## SrIrSi3 in #107
r2SCAN results
crystal density: 6.64 g/cm3
decomposition energy (negative if stable): -33 meV/atom
cohesive energy (E_coh): 5.23 eV atom⁻¹
density of states at the Fermi energy: 0.34 per eV per atom

## Sr2PbN in Cmcm
r2SCAN results
transport spin polarisation Pt (negative for minority spin): 0.0 %
ωp,min over all directions: 0.61 eV
maximum plasma frequency (r2SCAN): 5.67 eV
ρ × λ: 33.1 10⁻¹⁶ Ω m²
resistivity times electron mean free path along the axis where the product is smallest: 15.9 10⁻¹⁶ Ω m²
product of bulk resistivity and mean free path along the least favourable axis: 612.8 10⁻¹⁶ Ω m²